{"formula": "Si(100)-(2×1), with one F on each dimer atom", "case": "recoil ejection of F from the surface, kick 25° from the outward normal at a random open azimuth to the F atom, which has 1 F-Si bond to the surface and is outermost, 1.18 nm² cell at 0 K, one trajectory after a recoil of 7.344 eV", "xc": "r2SCAN molecular dynamics", "out-of-plane kinetic energy of the fluorine atom at 7.65 fs [eV]": 4.24, "out-of-plane kinetic energy of the fluorine atom at 15.52 fs [eV]": 2.57, "out-of-plane kinetic energy of the fluorine atom at 27.09 fs [eV]": 1.32, "out-of-plane kinetic energy of the fluorine atom at 44.11 fs [eV]": 0.69}